Computed values

Task: estimate the CCSD(T)//ωB97X-D3(BJ) result for the gas-phase dissociative ionization e⁻ + AcOtBu → (CH3)3COC(O)CH2 + H⁺ + 2 e⁻ (parent molecule: tert-butyl acetate).
Answer: thermochemical threshold energy at 0 K 17.80 eV

Q: What does CCSD(T)//ωB97X-D3(BJ) give for the gas-phase dissociative electron attachment e⁻ + Mg(EtCp)(NH2) → Mg(EtCp) + NH2⁻ (remark: not checked against measurements)?
A: The thermochemical threshold energy at 0 K is 2.88 eV.

Task: estimate the ωB97M-V//ωB97X-D3(BJ) result for H⁻ formation from gaseous PH2(NiPr2) by electron-induced ion-pair dissociation, leaving PH(NiPr2)⁺ (remark: not checked against measurements).
Answer: thermochemical threshold energy at 0 K 8.63 eV

Q: What does B2GP-PLYP-D3(BJ)//ωB97X-D3(BJ) give for the gas-phase dissociative electron attachment e⁻ + P(SiMe3)Cl2 → PCl2 + SiMe3⁻ (remark: not checked against measurements)?
A: The thermochemical threshold energy at 0 K is 2.13 eV.

Q: What does PBE0-D3(BJ)//ωB97X-D3(BJ) give for the gas-phase dissociative ionization e⁻ + Mg(SiMe3)2 → Mg(SiMe3)⁺ + SiMe3 + 2 e⁻ (remark: not checked against measurements)?
A: The thermochemical threshold energy at 0 K is 7.96 eV.

Task: estimate the CCSD(T)//ωB97X-D3(BJ) result for the gas-phase ion-pair formation e⁻ + YEt2(OH) → YEt2⁺ + OH⁻ + e⁻ (remark: not checked against measurements).
Answer: thermochemical threshold energy at 0 K 8.99 eV

Task: estimate the PBE0-D3(BJ)//ωB97X-D3(BJ) result for the gas-phase dissociative ionization e⁻ + Cu(nacnac)(NCMe) → Cu(nacnac) + MeCN⁺ + 2 e⁻ (NCMe: acetonitrile, nacnac: N,N'-dimethyl-2,4-pentanediiminato) (remark: not checked against measurements).
Answer: thermochemical threshold energy at 0 K 12.77 eV

Q: What does CCSD(T)//ωB97X-D3(BJ) give for the gas-phase dissociative electron attachment e⁻ + PPhCl2 → PPhCl⁻ + Cl (remark: not checked against measurements)?
A: The thermochemical threshold energy at 0 K is 1.55 eV.